amorphous SiO2 with an areal fluorine density of 4.1 atoms/nm², etch step (*O)3SiF + CF2(g) → (*O)2SiF-CF2-*O (CF2 inserting into the Si-O back bond), initial-state d(Si–F) = 1.56 Å, d(Si–O) = 1.61, 1.62, 1.64 Å, broken bond 1.62 Å, 1.45 nm² surface cell by r2SCAN+rVV10 (remark: one patch of a glass that a learned potential made; one site of one small amorphous model; the surface is metastable, as it has a lower form) -> length of the newly formed Si–C bond in the product 1.93 angstrom, length of the newly formed O–C bond in the product 1.38 angstrom